Computed values

* Sc2Ni4Pd2B (space group P4/mmm, tetragonal): r2SCAN field gradient Vzz (Sc) 0.42 ×10²¹ V/m², field gradient's asymmetry (Sc) 0.00, quadrupole coupling size (Sc) 2.25 MHz, highest NQR line (Sc) 0.482 MHz, field gradient Vzz (Pd) -9.35 ×10²¹ V/m², field gradient's asymmetry (Pd) 0.22
* CrPd12Te3 (space group P4/mmm, tetragonal): r2SCAN formation energy -0.16 eV/atom
* RbTl2VSe4 (space group I-42m, tetragonal): r2SCAN+rVV10 field gradient Vzz (V) 2.62 ×10²¹ V/m², field gradient's asymmetry (V) 0.00, quadrupole coupling size (V) 3.29 MHz, highest NQR line (V) 0.705 MHz, field gradient Vzz (Se) -5.95 ×10²¹ V/m², field gradient's asymmetry (Se) 0.99
* Dion–Jacobson RbSr2Ta3O10: r2SCAN computed least direct gap 2.92 eV, computed band gap with spin-orbit coupling 2.57 eV